crystal & case & theory & distance between the Ta and C atoms whose bond is broken in the reaction [Å] & tantalum-carbon bond order from Mayer analysis for the bond that the reaction breaks & distance between the H and I atoms whose bond is broken in the reaction [Å] & hydrogen-iodine bond order from Mayer analysis for the bond that the reaction breaks & d(Ta–I) for the bond formed by the reaction [Å] & Mayer bond order of the new Ta–I bond made by the reaction \\
\hline
product complex of the gas-phase protolysis TaCp(CO)4 + HI → TaI(CO)4 + CpH & spin multiplicity 1 & ωB97X-D3(BJ) & 2.29 & 2.25 & 4.85 & 0.00 & 2.80 & 0.87 \\